* initially bare Rh(100), after adsorbing 20.9 F per nm², 1.15 nm² cell: r2SCAN+rVV10 (remark: a rebuilt layer, which a real surface needn't reach; from a provisional projection; its electronic state is in doubt; r2SCAN+rVV10's magnetism here may be an artefact) mean Rh–Rh back-bond ICOHP before modification (intact bonds, lifted surface Rh bonded to 6 added F) -1.44 eV, average ICOHP of the intact back bonds to Rh after modification, for a lifted surface Rh atom bonded to 6 added F -0.04 eV